At the r2SCAN+D3(BJ) level, a 2D form of Bi2Te2S shows an electron affinity (EA) of 4.42 eV.

According to PBE+D3(BJ), a 2D form of CdInAlS4 (180°-twisted bilayer with S directly above non-interfacial S) (remark: doubtful) has an electron affinity (EA) of 4.18 eV.

At the LDA level, a 2D form of moly disulfide (bilayer, 0° twist, S at the hollow site) (remark: doubtful) shows an electron affinity (EA) of 4.25 eV.

At the vdW-DF2 level, a 2D form of HfSeTe (bilayer, 180° twist, Te on top of Hf) (remark: doubtful) shows an electron affinity (EA) of 5.07 eV.

At the LDA level, a sheet of Bi2S3 (two layers, parallel, S over Bi) shows an electron affinity (EA) of 5.61 eV.

According to LDA, a 2D form of ordered GaSe0.5S0.5 (remark: doubtful) has an electron affinity (EA) of 3.92 eV.

At the PBE+D3(BJ) level, a 2D form of Bi2Se2Te (bilayer, 180° twist, Se on top of Te) shows an electron affinity (EA) of 4.72 eV.

At the revPBE+D3(BJ) level, a sheet of Bi2SeTe2 (two layers, turned 180°, Te over Te) (remark: doubtful) shows an electron affinity (EA) of 4.78 eV.

At the HSE06 level, a 2D form of indium(II) sulfide (bilayer, 0° twist, S at the hollow site) shows an electron affinity (EA) of 4.37 eV.

According to PBE+D3, a 2D form of indium(II) telluride (bilayer, one layer rotated by 180°, Te at the hollow site) has an electron affinity (EA) of 4.06 eV.

At the LDA level, a sheet of Sb2Se2Te (two layers, parallel, Se over Te) (remark: doubtful) shows an electron affinity (EA) of 4.24 eV.

At the LDA level, a 2D form of SnSSe (bilayer, parallel stacking, S over Se) (remark: doubtful) shows an electron affinity (EA) of 5.35 eV.

According to PBE+D3(BJ), a 2D form of MnBi2Te4 (180°-twisted bilayer, Te-on-Te stacking) has an electron affinity (EA) of 4.06 eV.

At the PBE+D3(BJ) level, a sheet of ZrAsBr (two layers, parallel, As over As) (remark: doubtful) shows an electron affinity (EA) of 3.60 eV.

According to HSE06, a sheet of Sb2SeTe2 (two layers, turned 180°, Se over Te) (remark: doubtful) has an electron affinity (EA) of 3.96 eV.

According to vdW-DF2, a 2D form of titanium disulphide (bilayer, 180° twist, S on top of Ti) has an electron affinity (EA) of 5.90 eV.

At the PBE+D3(BJ) level, a sheet of MoSeTe (two layers, turned 180°, Se over Mo) (remark: doubtful) shows an electron affinity (EA) of 3.42 eV.

At the r2SCAN level, a sheet of GaTe (two layers, turned 180°, Te over Ga) shows an electron affinity (EA) of 4.02 eV.

According to PBE, a 2D form of WSSe (bilayer, parallel stacking, S over Se) (remark: doubtful) has an electron affinity (EA) of 3.15 eV.

At the r2SCAN level, a sheet of SnSe2 (two layers, parallel, Se over a deeper Se) shows an electron affinity (EA) of 5.28 eV.

According to r2SCAN, a 2D form of vanadium(IV) sulfide has an electron affinity (EA) of 5.79 eV.

At the HSE06 level, a 2D form of lead monoselenide (bilayer, parallel stacking, Pb over Se) (remark: doubtful) shows an electron affinity (EA) of 5.81 eV.

According to HSE06, a 2D form of molybdenum(IV) telluride has an electron affinity (EA) of 3.56 eV.

According to r2SCAN, a 2D form of SnSb2Te4 (bilayer, 180° twist, Te on top of Sb) (remark: doubtful) has an electron affinity (EA) of 4.22 eV.

At the PBEsol+D3(BJ) level, a 2D form of ordered In0.5Ga0.5S (parallel-stacked bilayer, S on top of S) (remark: doubtful) shows an electron affinity (EA) of 4.87 eV.

According to HSE06, a 2D form of cadmium diiodide has an electron affinity (EA) of 3.74 eV.

According to HSEsol, a sheet of PtSe2 (two layers, turned 180°, Se over a deeper Se) (remark: doubtful) has an electron affinity (EA) of 4.44 eV.

At the LDA level, a 2D form of cadmium dichloride (180°-twisted bilayer, Cl-on-Cl stacking) shows an electron affinity (EA) of 4.26 eV.

According to TPSS, a sheet of WTe2 (two layers, turned 180°, Te over W) has an electron affinity (EA) of 3.63 eV.

At the r2SCAN+rVV10 level, a 2D form of WSeTe (bilayer, parallel stacking, Te over Se) (remark: doubtful) shows an electron affinity (EA) of 4.63 eV.

According to HSE06, a sheet of GaSe has an electron affinity (EA) of 3.42 eV.

At the PBE level, a 2D form of tungsten(IV) selenide shows an electron affinity (EA) of 3.34 eV.